Computed values

crystal, space group, case, functional, result
Ta2WN3, P-62m, "(10-10) surface, 17.9 Å film", PBEsol, mean nearest-neighbor separation 2.029 Å; height difference between the highest and lowest nuclei in the film 16.84 Å; smallest interatomic separation 1.937 Å
rhombohedral scandium aluminum indium oxide ScAlIn2O6, No. 146, -, PBE, heat of formation -2.37 eV per atom
monoclinic ordered Sc0.6In0.4N, No. 12, "Zr substituting for Sc (site 1 of 2), 1/9 substitution", PBE, substitutional energy 0.84 eV
Sr4Se3S, Pm-3m, -, PBE, mean atomic volume 30.4 Å^3/atom